formula & space group & case & functional & remark & result & experiment \\
\hline
CaAu$_2$AgZn$_2$ & P-3m1 & Zn-site Li (LiZn), 1 in 12 & r²SCAN+D3(BJ)-ATM & - & density of states N(E) averaged over approximately E$_F$ ± 0.4 eV 0.350 states/eV per atom & - \\
Mg$_2$MnIBr$_5$ & Cm & - & rVV10 & - & G$_H$ 10.74 GPa; E$_{VRH}$ 27.62 GPa; max. Γ phonon freq. (computed cell) 257.6 cm-1; maximum spin magnetic moment on a single atom 4.494 μ_B; enthalpy of mixing ΔH$_{mix}$ from the P-31m end members Mg$_2$MnI$_6$ and Mg$_2$MnBr$_6$ 7.099 meV/atom; Poisson's ratio (Voigt–Reuss–Hill average) 0.286 & - \\
Sc$_2$CrH$_6$ & Fm-3m & - & r²SCAN+rVV10 & - & m$_e$* 0.60 mₑ & - \\
Ba$_2$NiCu & R3m & - & MACE-MPA-0 (machine-learned potential) & - & bulk modulus B$_0$ 11 GPa & - \\
Ba$_4$Ir$_3$RhSb$_4$F$_4$ & I-42m & - & PET-MAD-S 1.6 (machine-learned potential) & - & polycrystalline shear wave velocity 1.775 km s⁻¹; Debye characteristic temperature from elastic data 208.4 K & - \\
Pd$_2$AgSn(110) & Fm-3m & 9.0 Å film & PBEsol & - & density of states N(E) averaged over approximately E$_F$ ± 0.2 eV 0.444 states/eV per atom & - \\
ZrCu$_5$ & P6/mmm & Zr-site Mo (MoZr), 1 in 6 & r²SCAN & - & lattice parameter along the a axis 4.787 Å; unit cell dimension c 4.076 Å; average distance from the dopant site to its 6 nearest neighbors 2.689 Å; volume change per atom -1.168 % & - \\
BaCa$_3$Sn$_2$Sb$_4$ & C2 & - & PET-MAD-S 1.6 (machine-learned potential) & - & polycrystalline shear wave velocity 1.915 km s⁻¹; Debye characteristic temperature from elastic data 202.1 K & - \\
Na2PdCl6 & R-3 & sheet, 2 layers & HSE06+D3 & - & average nearest-neighbor distance ⟨d$_{NN}$⟩ 2.419 Å; distance between the outermost atomic planes 8.241 Å; avg. interlayer spacing 5.543 Å & - \\
Sr$_4$Mg$_5$La(110) & P4/mmm & 11.5 Å film & vdW-DF & - & calculated band gap 0.00 eV & - \\
InGa$_5$Se$_5$S & Cm & 2D sheet, 2 layers & HISS & doubtful & electron affinity (EA) 3.48 eV & - \\
InBi & P4/nmm & In-site Ru (RuIn), 1 in 16 & PBEsol & - & density of states N(E) averaged over approximately E$_F$ ± 0.4 eV 0.455 states/eV per atom & - \\
PdAl$_2$(110) & Fm-3m & 14.6 Å film & PBEsol & - & surface energy per unit area 1.44 J/m² & - \\
argutite (GeO$_2$) & - & Ge-site Mg (MgGe), 1 in 8 & LDA & doubtful: it includes the strain energy of another functional's geometry & substitution energy 2.00 eV & - \\
Y$_3$Ag$_3$Si$_2$Ge(10-10) & P-62m & 12.1 Å film & vdW-DF & doubtful: it includes the strain energy of another functional's geometry & surface energy per unit area 1.45 J/m² & - \\
Ti$_3$Ir$_2$CuGaAl$_2$ & Amm2 & - & HSE06 & - & density of states N(E) averaged over approximately E$_F$ ± 0.4 eV 0.347 states/eV per atom & - \\
SrCuInS$_3$ & Cmcm & neutral Sr vacancy (VSr), 36-atom cell & PBEsol & - & average nearest-neighbor outward relaxation at the defect site 0.036 Å; maximum atomic displacement in the host lattice 0.129 Å & - \\
TiAuAl & Cmcm & - & SG4 & - & calculated band gap 0.00 eV & - \\
ZrTa$_4$Nb$_3$N$_8$ & P3m1 & - & PET-OMat-S (machine-learned potential) & - & formation energy from the elements -1.17 eV/atom & - \\
LiH$_3$Se$_2$O$_6$ & Pc & neutral O vacancy (VO) (site 4 of 6), 48-atom cell & r²SCAN+D4 & - & calculated largest gap near E$_F$ 4.516 eV; calculated E$_{LUMO}$ − E$_{HOMO}$ 4.516 eV & undoped LiH3Se2O6 (Pc): optical gap 4.9 eV (single crystal, 293 K, optical absorption edge) \\
Ti3Ga & Pmmn & (100) surface, 4.6 Å film & WC & - & density of states N(E) averaged over approximately E$_F$ ± 0.2 eV 1.714 states/eV per atom & - \\
Ru$_2$CoNiAl$_4$ & P4/mmm & Ru-site Ir (IrRu) (site 1 of 2), 1 in 8 & HSE06 & - & density of states N(E) averaged over approximately E$_F$ ± 0.4 eV 0.156 states/eV per atom & - \\
Mo$_2$TiWTe$_8$ & P1 & neutral Ti antisite on the Mo site (site 1 of 2), 24-atom cell & r²SCAN & - & density of states N(E) averaged over approximately E$_F$ ± 0.4 eV 0.590 states/eV per atom & - \\
Sr2MgIn2 & P4/mbm & (100) surface, 15.8 Å film & r²SCAN & - & average nearest-neighbor distance ⟨d$_{NN}$⟩ 3.173 Å; slab thickness between the outermost nuclei 14.88 Å; minimum distance between any two atoms 2.959 Å & - \\
MoPd$_4$(10-11) & R-3m & 9.5 Å film & HSE06 & - & calculated band gap 0.00 eV & - \\
HfNiGe(100) & Pnma & 9.7 Å film & PET-OMat-S (machine-learned potential) & - & surface energy per unit area 2.09 J/m² & - \\
HfTiSi & P31m & neutral Si vacancy (VSi) (next to 6 Hf and 3 Ti), 27-atom cell, from the pure elements & PBEsol & - & formation energy 4.24 eV & - \\
SnGe2 & Imma & (110) surface, 8.0 Å film, hydrogen-capped & r²SCAN & - & ionisation energy 4.92 eV & - \\
HfSeTe & Cm & Te-site Sb (SbTe) (site 4 of 5), 1 in 10 & r²SCAN+D3(BJ) & - & substitution energy 1.64 eV & - \\
SrAu$_3$Ag$_2$ & P6/mmm & neutral Ag-on-Au antisite defect (AgAu), 36-atom cell, from the pure elements & SOGGA & - & formation energy 0.29 eV & - \\
La$_4$Ti$_3$O$_{12}$ & R-3 & Ti-site Bi (BiTi) (site 2 of 2), 1 in 6 & TM & - & net magnetic moment of the simulation cell (spin only) 1 μ_B; maximum spin magnetic moment on a single atom 0.181 μ_B & - \\
Hg$_2$NbF$_6$(10-10) & P-31m & 13.0 Å film & HSE06 & - & calculated band gap 0.00 eV & - \\